DFT results

compound & system & method & remark & nuclear quadrupole coupling constant C_Q of ⁷¹Ga [MHz] \\
\hline
InGaZnO$_4$ (amorphous, quench rate = 270 K/ps) & Ga atom (bonded to 4 O; 3.68 Å from the defect) at an O vacancy holding one H (charge +1; as H on metal; the missing O was bonded to 2 In and 1 Ga; nearest metals Ga at 1.5 Å, In at 2.2 Å, In at 2.7 Å, Ga at 3.5 Å and Ga at 3.6 Å) & LAK on r²SCAN geometries & such values missed their lab check; a learned potential made the glass; the sign means little, as η is near 1 & -14.6 \\